## α-cristobalite SiO2(101) with 4.9 single silanols per nm², band of the O-H stretch of hydrogen-bonded OH bonded to Si (one mode per cell) at the reacting site after the step O-H* + HfCp(NMe2)3 → O-Hf(NMe2)3* + CpH, 1.6 nm² cell
DFT-PBEsol results
remark: not checked against measurements; the product may have lower forms
infrared intensity (per cell, field normal to the surface): 940 km/mol